Computed values

* pristine copper (111) substrate, surface Cu atom (bonded to 9 Cu, and to Si of the adsorbate; level with the adsorbate-free surface's top heavy atom; Cu-Cu 2.48 to 2.55 Å, Cu-adsorbate Si 2.26 Å) beside reacted Si(nPr)Cl3 (split into C3H7Cl2Si (on Cu) and Cl (on Cu)), surface coverage 1.14 nm⁻²: PBEsol ΔSCF on r2SCAN+rVV10 geometries (remark: its lab check passed, but had no case like this; other products may be lower) BE(Cu 2p3/2) relative to the Fermi edge with single-line experimental calibration 933.22 eV, XPS chemical shift of Cu 2p3/2 from the substrate component 0.41 eV